Computed values

We ran r2SCAN on r2SCAN+rVV10 geometries on a surface Ti atom (bonded to H and 8 Si, and to Si of the adsorbate; 0.1 Å below the adsorbate-free surface's top heavy atom) beside intact adsorbed SiH2(NHtBu)2 on bare C54-TiSi2(001) (coverage 0.64 per nm²) (remark: the thin slab distorts; the surface is metastable, as it has a lower form; at best metastable, as a reacted form is lower) and found that its ground-state partial charge on Ti from Bader analysis is 1.27 e and its Q<sub>Bader</sub> of Ti (final state, incl. core-hole charge) is 0.86 e.

We ran r2SCAN on r2SCAN+rVV10 geometries on a surface Ti atom (bonded to 6 O; 1.5 Å below the adsorbate-free surface's top heavy atom) beside intact adsorbed SiCl4 on OH-terminated anatase TiO<sub>2</sub>(001) (4.7 terminal OH nm⁻²) (coverage = 0.78/nm2) (remark: the real surface's full reconstruction is left out; less sure, as electrons probably drifted into a level that the hole pulls down) and found that its Q<sub>Bader</sub> of Ti (final state, incl. core-hole charge) is 2.14 e.

We ran r2SCAN on r2SCAN+rVV10 geometries on a Ti atom (bonded to 4 Br, and to 4 Rh of the surface) of intact adsorbed TiBr4 on bare Rh(111) (coverage 1.01 per nm²) (remark: partly dissociated, with a bond stretched by over 18%) and found that its ground-state partial charge on Ti from Bader analysis is 1.55 e, its Q<sub>Bader</sub> of Ti (final state, incl. core-hole charge) is 1.21 e and its number of electrons gained by the adsorbate on core-hole formation from Bader analysis, which overestimates the charge transfer is 1.21.

We ran r2SCAN on r2SCAN+rVV10 geometries on a Ti atom (in Cl3Ti; bonded to 3 Cl, and to O and F of the surface) of reacted TiCl4 (split into Cl3Ti (on F, O and Zn) and Cl (on Zn)) on ZnO(10-10) (wurtzite), fluorinated, 11.9 F per square nanometre (coverage = 0.75/nm2) (remark: the surface is metastable, as it has a lower form; other products may be lower) and found that its ground-state partial charge on Ti from Bader analysis is 2.15 e.